| Crystal | Symmetry | Method | Result |
|---|---|---|---|
| SnSc2 | I4/mmm, No. 139 | r2SCAN meta-GGA | modulus of rigidity (G) 40 GPa; tensile modulus 101 GPa |
| Cr3MgSe4 | Pm-3m, No. 221 | r2SCAN meta-GGA | bulk elastic modulus 78 GPa |